Calculated properties

Task: estimate the DFT-HSE06 result for the (010) face of Sr5BaO6 (C2/m, no. 12) (slab thickness = 16.5 Å).
Answer: calculated band-gap energy 2.70 eV

Task: estimate the r2SCAN+D3(BJ)-ATM result for a neutral Ba vacancy (4-fold site) in Ba3CuIn (C2/m) (30-atom cell) (remark: doubtful: a reported test of magnetic order or of stability may not show what is said of it).
Answer: density of states within about 0.4 eV of the Fermi energy 0.906 states/eV per atom

Q: What does PBEsol+D3(BJ) give for the (10-10) face of LiCl (P6_3/mmc, no. 194) (slab thickness = 12.3 Å) (remark: doubtful: it includes the strain energy of another functional's geometry)?
A: The E_surf is 0.52 J/m^2.

Task: estimate the DFT-HSE06 result for the (100) face of TlFe2Se2 (I4/mmm, no. 139) (slab thickness = 3.6 Å) (remark: doubtful: it includes the strain energy of another functional's geometry).
Answer: E_surf 0.38 J/m^2